DFT results

bixbyite indium sesquioxide, Co substitutional on In (Co_In), charge 0, spin 2, on the In site with 6 O at a mean 2.18 Å, about S6 symmetry, nucleus: In with 6 O at 2.13 to 2.24 Å, 3.81 Å from the atom with the most spin, mean of 6 alike by PBEsol on HSE06 geometries (remark: the isotropic part lacks core polarization) → isotropic ¹¹⁵In hyperfine coupling a 4.63 MHz, axial ¹¹⁵In hyperfine coupling b (A∥ = a + 2b) 0.86 MHz
indium gallium zinc oxide (P2/m, no. 10), N at an interstitial site (N_i), Ga and Zn ordered in rows, charge +2, spin 1/2, about Cs symmetry, nucleus: In with 6 O at 2.11 to 2.23 Å, 4.46 Å from the atom with the most spin, mean of 2 alike by r²SCAN on HSE06 geometries (remark: the isotropic part lacks core polarization) → isotropic ¹¹⁵In hyperfine coupling a 6.14 MHz, axial ¹¹⁵In hyperfine coupling b (A∥ = a + 2b) 0.59 MHz